With PBEsol, we obtain for TiCoBi (F-43m, no. 216) (on the lattice of TiCoSb) an average distance from each atom to its closest neighbor of 2.519 Å and an average of the 4 shortest interatomic distances from the Bi site of 2.519 Å.
Calculations on silver lanthanum tungstate (I-4, no. 82) (+1.5% uniaxial strain along [110], other dimensions held) with HSE06 yield an average distance from each atom to its closest neighbor of 1.911 Å, a shortest bond length from Ag to its first coordination sphere of 2.569 Å and a maximum distance from Ag to its first-shell neighbors of 2.704 Å.
With PBEsol, we obtain for CoNi2Hg (P4/mmm) (on the lattice of CoNi2Zn) an average distance from each atom to its closest neighbor of 2.375 Å and an average of the 12 shortest interatomic distances from the Hg site of 2.601 Å.
With r²SCAN+D3(BJ), we obtain for C28H16N2 (C2/c) (+2.4% shear strain between [010] and [001]) an average distance from each atom to its closest neighbor of 1.162 Å, a shortest bond length from C to its first coordination sphere of 1.080 Å and a maximum distance from C to its first-shell neighbors of 1.431 Å.
With PBEsol, we obtain for Mg5Ni3O8 (R-3m, no. 166) (spins up-up-down) an average distance from each atom to its closest neighbor of 2.084 Å.
Calculations on ordered Cu2Cd0.5Hg0.5Cl4 (Amm2, no. 38) (on the lattice of Cu4CdHgBr8) with HSE06 yield an average distance from each atom to its closest neighbor of 2.429 Å and an average of the 3 shortest interatomic distances from the Cl site of 2.459 Å.
Calculations on AgAlO2 (Pna21) (+1% biaxial strain in the (001) plane, other dimensions held) with r2SCAN yield an average distance from each atom to its closest neighbor of 1.916 Å, a shortest bond length from O to its first coordination sphere of 1.761 Å and a maximum distance from O to its first-shell neighbors of 1.771 Å.
With PBEsol, we obtain for Ta3W2Co (Cmmm, no. 65) (on the lattice of Ta3W2Mo) an average distance from each atom to its closest neighbor of 2.761 Å and an average of the 8 shortest interatomic distances from the Co site of 2.760 Å.
Calculations on Li8SnPbO8 (Amm2, no. 38) (on the lattice of Li8SnGeO8) with HSE06 yield an average distance from each atom to its closest neighbor of 1.893 Å and an average of the 4 shortest interatomic distances from the Pb site of 2.036 Å.
With PBEsol, we obtain for Pt7Ni5 (Pmm2, no. 25) (+2% biaxial strain in the (010) plane, other dimensions held) an average distance from each atom to its closest neighbor of 2.597 Å, a shortest bond length from Ni to its first coordination sphere of 2.570 Å and a maximum distance from Ni to its first-shell neighbors of 2.763 Å.
With r2SCAN, we obtain for Cr2Co (Fd-3m, no. 227) (on the lattice of Cr2Ru) an average distance from each atom to its closest neighbor of 2.470 Å and an average of the 16 shortest interatomic distances from the Co site of 2.769 Å.
With r2SCAN, we obtain for AlMnSb2O8 (Cmmm, no. 65) (on the lattice of CrMnSb2O8) an average distance from each atom to its closest neighbor of 1.961 Å and an average of the 6 shortest interatomic distances from the Al site of 1.957 Å.
With r2SCAN, we obtain for Y2NiCd (P21/m, no. 11) (on the lattice of Y2NiZn) an average distance from each atom to its closest neighbor of 2.816 Å and an average of the 9 shortest interatomic distances from the Cd site of 2.971 Å.
Calculations on FeGe2SeTe2 (C2/m) with PBEsol (remark: doubtful: the cell's symmetry or starting geometry may have kept it from a lower structure) yield an average distance from each atom to its closest neighbor of 2.711 Å.
With r2SCAN, we obtain for Ca2Cu2ZnO2S2 (I4/mmm) (+3% biaxial strain in the (100) plane, other dimensions held) an average distance from each atom to its closest neighbor of 2.280 Å, a shortest bond length from O to its first coordination sphere of 1.959 Å and a maximum distance from O to its first-shell neighbors of 2.018 Å.
With r2SCAN, we obtain for TiSiGe (Amm2, no. 38) (+1.5% biaxial strain in the (010) plane, other dimensions held) an average distance from each atom to its closest neighbor of 2.565 Å, a shortest bond length from Ge to its first coordination sphere of 2.476 Å and a maximum distance from Ge to its first-shell neighbors of 3.308 Å.
Calculations on ordered In0.5Al1.5NAs (Cmm2, no. 35) (on the lattice of InGa3N2As2) with PBEsol yield an average distance from each atom to its closest neighbor of 2.134 Å and an average of the 2 shortest interatomic distances from the Al site of 1.993 Å.
Calculations on Mn3GaVSe8 (R3m, no. 160) (+1% biaxial strain in the (0001) plane, other dimensions held) with PBEsol (remark: doubtful) yield an average distance from each atom to its closest neighbor of 2.397 Å, a shortest bond length from Mn to its first coordination sphere of 2.388 Å and a maximum distance from Mn to its first-shell neighbors of 2.875 Å.
Calculations on HfSn3Se8 (P-3m1, no. 164) (on the lattice of VSn3Se8) with r²SCAN+D3(BJ) yield an average distance from each atom to its closest neighbor of 2.679 Å and an average of the 6 shortest interatomic distances from the Hf site of 2.675 Å.
With r2SCAN, we obtain for Hf4ScGaN2 (P-6m2) (+2% uniaxial strain along [1-100], other dimensions held) an average distance from each atom to its closest neighbor of 2.441 Å, a shortest bond length from Hf to its first coordination sphere of 2.221 Å and a maximum distance from Hf to its first-shell neighbors of 2.304 Å.
With r2SCAN, we obtain for Ti2TaVN2 (P4mm) (-1.5% biaxial strain in the (100) plane, other dimensions held) an average distance from each atom to its closest neighbor of 1.992 Å, a shortest bond length from Ta to its first coordination sphere of 2.073 Å and a maximum distance from Ta to its first-shell neighbors of 2.073 Å.
Calculations on Ta2VSiC4 (P3m1) (on the lattice of Ta2NbSiC4) with r2SCAN yield an average distance from each atom to its closest neighbor of 2.005 Å and an average of the 4 shortest interatomic distances from the V site of 2.017 Å.
With r2SCAN, we obtain for ZrCrSi4C6 (Pmm2, no. 25) (-3% uniaxial strain along [001], other dimensions held) an average distance from each atom to its closest neighbor of 1.904 Å, a shortest bond length from Cr to its first coordination sphere of 1.888 Å and a maximum distance from Cr to its first-shell neighbors of 1.943 Å.
Calculations on TaNb6Co6 (R-3m) (+1.5% biaxial strain in the (10-10) plane, other dimensions held) with r2SCAN yield an average distance from each atom to its closest neighbor of 2.554 Å, a shortest bond length from Ta to its first coordination sphere of 2.528 Å and a maximum distance from Ta to its first-shell neighbors of 2.534 Å.